Calculated properties

* amorphous SiO₂ surface with F at an areal density of 4.1 atoms/nm², C atom (bonded to 3 C and Hf; one of 2 alike) of intact adsorbed Hf(MeCp)2Me(OMe), adsorbed at an areal density of 0.69/nm²: PBEsol ΔSCF on r2SCAN+rVV10 geometries (remark: its lab check passed, but had no case like this; one small patch, and a learned potential made the glass; the surface is metastable, as it has a lower form; partly dissociated, with a bond stretched by over 18%) E_B(C 1s) (adsorbate-free surface E_vac = 0, calibrated to one experimental line) 290.62 eV
* hydroxylated m-HfO₂(-111) with 2.3 terminal OH, 2.3 bridging OH and 2.3 H₂O per nm², C atom (in C9H21O3Ti; bonded to 3 H and C; one of 6 alike) of the adsorbed product of the step O-H* + Ti(OiPr)4 → O-Ti(OiPr)3* + iPrOH, adsorbed at an areal density of 0.76/nm²: PBEsol ΔSCF on r2SCAN+rVV10 geometries (remark: its lab check passed, but had no case like this; the product may have lower forms) E_B(C 1s) (adsorbate-free surface E_vac = 0, calibrated to one experimental line) 289.61 eV
* hydroxylated (0001) surface of α-Al₂O₃ with a bridging OH density of 15.3 nm⁻², C atom (in a molecule with no bond to the surface; bonded to 3 H and C) of intact adsorbed BuNH2, adsorbed at an areal density of 0.73/nm²: HSE06 ΔSCF on r2SCAN+rVV10 geometries E_B(C 1s) (adsorbate-free surface E_vac = 0, calibrated to one experimental line) 289.73 eV
* bare Ge(100) slab with p(2×2) dimer buckling, C atom (in CO; bonded to O, and to Ge of the surface) of reacted W(CO)6 (split into C5O5W (on Ge) and CO (on Ge)), adsorbed at an areal density of 0.78/nm²: HSE06 ΔSCF on r2SCAN+rVV10 geometries (remark: its lab check passed, but had no case like this; other products may be lower; less sure, as electrons probably drifted into a level that the hole pulls down) E_B(C 1s) (adsorbate-free surface E_vac = 0, calibrated to one experimental line) 291.94 eV